Calculated properties

BaSb3 (C2/m), P substituting for Sb (3-fold site), 1 in 24 by DFT-HSE06 => DOS within ~0.4 eV of E_F 0.103 states/eV per atom
Nb2AlC MAX phase (P63/mmc), Ca substituting for Nb, 6.25% Ca by DFT-HSE06 => DOS within ~0.4 eV of E_F 0.282 states/eV per atom
GaAl6P3As4 (C2/m), Zn substituting for Al (next to 5 As and 1 P), 1 in 18 by HISS => DOS within ~0.4 eV of E_F 0.285 states/eV per atom
rhombohedral Au3Zn (R-3m, #166), Pt_Au defect (next to 9 Au and 3 Zn), 3.7% Pt by DFT-r2SCAN => DOS within ~0.4 eV of E_F 0.267 states/eV per atom
rhombohedral Ca3PtNi8 (R-3m, #166), Sr_Ca defect (20-fold site), 1 in 9 by r²SCAN+rVV10 => DOS within ~0.4 eV of E_F 0.827 states/eV per atom, spin polarisation in the vicinity of the Fermi level -50.44 %, total spin moment per cell 9.392 μB, maximum site-projected spin moment 0.522 μB
Ge2S3Te, sheet by r²SCAN+rVV10 => DOS within ~0.4 eV of E_F 0.201 states/eV per atom
6R-TaS2 (R3m) by rev-vdW-DF2 => DOS within ~0.4 eV of E_F 0.522 states/eV per atom
SrIn6Ga2 (P4/mmm), neutral C interstitial, 36-atom cell by DFT-PBEsol => DOS within ~0.4 eV of E_F 0.416 states/eV per atom